DFT results

Ag$_{3}$Au$_{4}$Bi in Pmma, no. 51, Cd substitutional on Au (CdAu) (site 1 of 2), 1/16 substitution by r²SCAN → density of states within about 0.4 eV of the Fermi level 0.271 states/eV per atom
Cr$_{2}$O$_{6}$Re in P4$_{2}$/mnm, no. 136, (100) surface, 9.0 Å thick by vdW-DF-C09 → magnetic moment 0.67 μB/atom
Hf3NbAl2C2 in P3m1, neutral C interstitial, 32-atom cell by HISS → density of states within about 0.4 eV of the Fermi level 0.281 states/eV per atom
NbS$_{6}$Se$_{2}$W$_{3}$ in Imm2, no. 44 by r2SCAN+D3(BJ) → lattice constant a 3.245 Å, lattice constant b 24.87 Å, lattice constant c 5.620 Å